First-principles data

Q: What does GGA-PBEsol give for the (11-20) surface plane of hexagonal SrAgCu intermetallic (P-6m2, #187) (film 8.9 angstroms in thickness)?
A: The work function is 3.30 eV.

Q: What does r²SCAN give for the (010) surface plane of orthorhombic yttrium iron nickel germanide (Y2FeNiGe4) (Amm2, #38) (film 6.1 angstroms in thickness) (remark: doubtful: the cells may differ in a second way, such as a distortion that only some of them made, so their differences needn't come from the stated change)?
A: The work function is 4.19 eV.